Compound & Symmetry & Case & Functional & Remark & Result \\
\hline
GaAs (gallium arsenide) & F$\bar{4}$3m, #216 & Be on the Ga sublattice at the As-terminated core of the Frank partial dislocation of vacancy character, Burgers vector b = 1/3⟨111⟩, dislocation line ∥ ⟨110⟩, stacking fault plane (111), most stable core found, defect spacing along the line 16.0 Å & r²SCAN & - & distance between beryllium and its closest atom in the bulk, charge -1 2.29 Å; Löwdin charge of Be in the bulk, charge state -1 1.36 e \\
interstitial Be atom in OSG (SiCOH) with two methyl groups per three Si atoms & - & defect charge +1, energetically preferred site of each cell, arithmetic mean over cells & r²SCAN & this method missed its lab check; the glass is a bond-switching model & shortest interatomic distance from Be 1.46 Å \\